{"formula": "bare NiAl(110) versus amorphous SiO2 with 4.1 OH per nm²", "case": "initial uptake of MoOCl4 with no inhibitor, precursor at 10 Pa", "xc": "transition-state theory on optB88-vdW//r²SCAN+rVV10 (no better than guessing on published processes)", "remark": "r2SCAN+rVV10 missed its lab check on sticking probabilities; first steps on ideal surfaces, not a film's selectivity; one patch of a glass that a learned potential made; the slab has a lower form; this approach missed its lab check on selectivity; uptake on NiAl(110) may be too high", "log10 of the uptake rate ratio, NiAl(110) versus SiO2, 250 °C": 1.1, "log10 of the uptake rate ratio, NiAl(110) versus SiO2, 400 °C": 1.9, "log10 of the uptake rate ratio, NiAl(110) versus SiO2, 550 °C": 2.4}